At the scalar-relativistic MP2 level, the isolated neutral O–Fe diatomic system (lowest electronic state found, head-on collision, by centre-of-mass energy) (remark: not checked against measurements) shows a closest-approach distance at 30 eV of 0.919 Å, a closest-approach distance at 100 eV of 0.717 Å, a closest-approach distance at 300 eV of 0.547 Å, a closest-approach distance at 1000 eV of 0.3756 Å and a closest-approach distance at 3000 eV of 0.2335 Å.

According to DFT-r2SCAN, a Ga atom (bonded to 4 O; 3.54 Å from the defect) at an O vacancy holding one H (charge +1; as H on metal; the missing O was bonded to 2 In, 1 Ga and 1 Zn; nearest metals In at 2.0 Å, Zn at 2.2 Å, In at 2.8 Å, Ga at 3.3 Å and Ga at 3.5 Å) in a-InGaZnO4 model prepared by cooling at 270 K/ps (remark: not checked against measurements; a learned potential made the glass; includes a lasting rearrangement of the glass; without the cell's charged background, about 0.2 eV higher per unit of positive charge; with the core hole its sign may differ) has an initial-state ΔBE(Ga 1s) vs. the Ga mean in the defect-free film of -0.03 eV and a Ga 1s binding energy shift in the initial-state approximation, relative to the same atom without the defect of -0.05 eV.

According to CCSD(T)//ωB97X-D3(BJ), the homogeneous gas reaction in which IrH(CO)3 oxidatively adds NH3 to afford IrH2(NH2)(CO)3 (remark: the same calculation in ωB97M-V missed its lab check on transition metals' reaction enthalpies) has an enthalpy of reaction at 298 K of 15.1 kJ mol⁻¹.

According to DFT (LDA), Pca2₁ Hf0.5Zr0.5O2 with 6.25% Ge on the cation sites ((001) film at -3% biaxial strain, one quasi-random Hf15Zr15Ge2O64 cell, single domain, axis 1 the long one and 3 along the polarization as counted from fluorite) (remark: not checked against measurements) has an elastic stiffness constant C11 of 470 GPa, an elastic stiffness constant C22 of 387 GPa, an elastic stiffness constant C33 of 398 GPa, an elastic stiffness constant C23 of 162 GPa, an elastic stiffness constant C13 of 149 GPa and an elastic stiffness constant C12 of 222 GPa.

At the LAK + Landauer transport level, the hcp Ru(0001) / 7.1 O atoms per nm² / fcc Rh(111) junction (listed from the bottom up, strained by up to 0.3%, close-packed rows parallel) (remark: the same calculation in r2SCAN missed its lab check on sharp joins of pure metals; an idealized interface) shows a RA of 0.642 fΩ m², a mean reflection coefficient for electrons arriving from the bottom Ru layer of 49.9 %, an electron reflection coefficient R (mean), top Rh side incidence of 60.9 % and a specific Landauer conductance (per unit area) of 0.8641 ×10¹⁵ S/m².

At the RPBE//rev-vdW-DF2 level, the reaction Ti(HN(CH3)2)(N(CH3)2)N* → Ti(N(CH3)2)N* + HN(CH3)2* on N/Ti-terminated TiN(100) shows an intrinsic activation energy of the surface step, from the adsorbed reactant of 1.05 eV.

According to PBE0-D3(BJ)//ωB97X-D3(BJ), the gas-phase dissociative ionization e⁻ + CoHCl → CoH + Cl⁺ + 2 e⁻ (remark: not checked against measurements) has a 0 K thermochemical threshold energy of 17.00 eV.

According to r²SCAN + defect scattering theory, Ti-site Ru (RuTi) in titanium disilicide (TiSi2) in Fddd (with a the shortest axis and c the longest) (remark: not checked against measurements) has an average residual resistivity per at.% over crystal directions, dilute limit of 23.8 μΩ cm per at.%, a specific residual resistivity along the a axis (dilute limit) of 21.6 μΩ cm per at.%, a b-axis residual resistivity per atomic percent in the dilute limit of 24.6 μΩ cm per at.% and a specific residual resistivity along the c axis (dilute limit) of 25.2 μΩ cm per at.%.